With r²SCAN+rVV10, we obtain for YMnB (P4/nmm) a magnetic moment per atom of 0.69 μB per atom.